DFT results

CsRbSn2Cl6 [C2/c] by r2SCAN+rVV10 => mean atomic volume 37.8 Å^3/atom